Calculated properties

DFT-r2SCAN predicts that an O atom (neighbours Ga at 1.89 Å (which has 4 O), Zn at 2.00 Å (4 O), Zn at 2.04 Å (3 O), Zn at 2.11 Å (5 O); 2.8 Å from the defect) at an O vacancy (charge +2; the missing O was bonded to 1 Ga and 3 Zn; nearest metals Zn at 2.1 Å, Zn at 2.3 Å, Zn at 2.5 Å, Ga at 3.1 Å and Zn at 3.3 Å) in a-GaZnO (Ga:Zn = 1:2) (remark: not checked against measurements; a learned potential made the glass; includes a lasting rearrangement of the glass; without the cell's charged background, about 0.2 eV higher per unit of positive charge; with the core hole its sign may differ) has an initial-state contribution to the O 1s binding energy shift from the average over O atoms in the defect-free film of 0.41 eV and a ΔEB(O 1s, initial state) with respect to the same site in the defect-free cell of 0.71 eV.
DFT-r2SCAN predicts that an O atom (neighbours In at 2.11 Å (which has 5 O), In at 2.13 Å (6 O), In at 2.24 Å (5 O), In at 2.45 Å (7 O); 2.63 Å from the defect) at interstitial H (charge -1; as H on metal; nearest metals Zn at 1.6 Å, In at 2.0 Å, In at 2.7 Å, Ga at 3.1 Å and In at 3.4 Å) in amorphous In-Ga-Zn oxide (In:Ga:Zn = 3:1:1) (remark: not checked against measurements; a learned potential made the glass; usually not the lowest form at this charge; without the cell's charged background, about 0.2 eV higher per unit of positive charge; with the core hole its sign may differ) has an initial-state contribution to the O 1s binding energy shift from the average over O atoms in the defect-free film of -0.20 eV and a ΔEB(O 1s, initial state) with respect to the same site in the defect-free cell of -0.61 eV.